Computed values

HISS predicts that an N vacancy with added F near the interface of SiO2 on the polar faces of GaN (5.9 Å into the GaN from interface 2, the N face, (000-1), of GaN against SiO2) (remark: one site in one model; the same calculation in HSE06 missed its lab check) has an E_t − E_v (+2/0), GaN of 3.18 eV.
HISS predicts that nitrogen vacancy near the Al2SiO5/GaN(0001) interface (1.5 Å into the GaN from its (0001) gallium-face interface with Al2SiO5 (interface 1)) (remark: one site in one model; the defect moves or rebonds away from this site; the same calculation in HSE06 missed its lab check) has an E_t − E_v (+1/-1), GaN of 3.61 eV.
HSE06 gives O_i near the HfO2/GaN(0001) interface (3.5 Å into a-HfO2, interface 1 = Ga-face (0001) GaN in contact with HfO2, 3 Hf + 1 O bonding in the 0 charge state, 4 Hf bonding in the -2 charge state) (remark: one site in one model; a metastable level; includes a wider rearrangement of the stack; not converged with the cell's size; this method missed its lab check) an E_t − E_v (0/-1), GaN of 1.24 eV, a (0/-1) charge transition level below the CBM of GaN of 1.97 eV, a 0/-1 CTL referenced to the VBM of amorphous HfO2 of 2.12 eV, a conduction band minimum of amorphous HfO2 minus the (0/-1) charge transition level of 3.44 eV, an E_t − E_v (-1/-2), GaN of 0.12 eV and a (-1/-2) charge transition level below the CBM of GaN of 3.09 eV.
TASK gives F_N near the Si3N4/GaN polar-face interfaces (1.2 Å into the GaN from its (0001) gallium-face interface with Si3N4 (interface 1)) (remark: one site in one model; the same calculation in HSE06 missed its lab check) an E_t − E_v (+2/0), GaN of 2.34 eV.
HISS predicts that Ca_Ga near the Al2O3/GaN(0001) interface (3.3 Å into the GaN from its (0001) gallium-face interface with Al2O3 (interface 1)) (remark: one site in one model; a metastable level in HSE06; the same calculation in HSE06 missed its lab check) has an E_t − E_v (0/-1), GaN of 1.10 eV.
HSE06 predicts that Ga vacancy near the pseudomorphic Al0.5Ga0.5N/GaN(0001) interface (in GaN, 3.6 Å from interface 1 (GaN (0001), Ga face, against Al0.5Ga0.5N), 4 N neighbours) (remark: one site in one model; the defect moves or rebonds away from this site; this method missed its lab check) has an E_t − E_v (+3/0), GaN of 0.85 eV, a (+3/0) charge transition level below the CBM of GaN of 2.36 eV, an E_t − E_v (+3/0), Al0.5Ga0.5N of 1.28 eV and a (+3/0) charge transition level below the CBM of Al0.5Ga0.5N of 2.87 eV.